Al vacancy near the interface of pseudomorphic Al$_{0.5}$Ga$_{0.5}$N on GaN(0001), depth 1.6 Å in Al$_{0.5}$Ga$_{0.5}$N from interface 1, GaN Ga-face (0001) contacting Al$_{0.5}$Ga$_{0.5}$N, bonded to 4 N | DFT-HSE06 (remark: one site in one model; a metastable level; a broken-symmetry spin state; this method missed its lab check) | vertical transition level relative to the valence band maximum of GaN, q = +1 → 0: 1.05 eV | Franck-Condon shift in the final state of the +1 → 0 charge transition: 0.37 eV | vertical transition level relative to the valence band maximum of GaN, q = 0 → +1: 0.32 eV | Franck-Condon shift in the final state of the 0 → +1 charge transition: 0.36 eV | ΔQ (+1/0): 1.5 amu^½ Å
near-interface O_i at the GaN(0001)/Al$_{2}$SiO$_{5}$ interface, 5.4 Å into the GaN from interface 2, the N face, (000-1), of GaN against Al2SiO5, bonded to 4 Ga at charge +2, bonded to 3 Ga at charge -2 | DFT-HSE06 (remark: one site in one model; one charge is only metastable; this method missed its lab check; includes rebonding) | vertical transition level relative to the valence band maximum of GaN, q = -1 → 0: 0.69 eV | Franck-Condon shift in the final state of the -1 → 0 charge transition: 2.90 eV | ΔQ (0/-1): 5.6 amu^½ Å
an Al vacancy near the interface of pseudomorphic Al0.25Ga0.75N on GaN(0001), 1.0 Å into the Al0.25Ga0.75N from interface 2, the N face, (000-1), of GaN against Al0.25Ga0.75N, at a site bonded to 4 N | DFT-HSE06 (remark: one site in one model; a metastable level; the defect moves or rebonds away from this site; a broken-symmetry spin state; this method missed its lab check; includes rebonding) | vertical transition level relative to the valence band maximum of GaN, q = +2 → +1: 1.97 eV | Franck-Condon shift in the final state of the +2 → +1 charge transition: 1.03 eV | ΔQ (+2/+1): 12.1 amu^½ Å